Calculated properties

gas-phase reaction Si(CH3)2(N(CH3)2)2 + Si(NH2)(OSiH3)3 → Si(CH3)2(NH2)(N(CH3)2) + Si(OSiH3)3(N(CH3)2), second reactant: a molecular model of an amino group on oxide; surface modeled: silicon oxynitride; ωB97X-D3(BJ); entropy change of the reaction at 298 K and 1 bar: 5.1 J/(mol K); change in zero-point energy on reaction: 0.6 kJ mol⁻¹
the gas-phase oxidative addition Cu(acac) + CH3OH → CuH(CH3O)(acac), acac: acetylacetonate; ωB97X-D3(BJ) (remark: a species has a lower, rearranged form); entropy change of the reaction at 298 K and 1 bar: -165.7 J/(mol K); change in zero-point energy on reaction: -1.8 kJ mol⁻¹